Calculated properties

HSE06 predicts that trigonal RuCo (space group P-3m1) (remark: doubtful) has a ΔE_f of -0.04 eV atom⁻¹.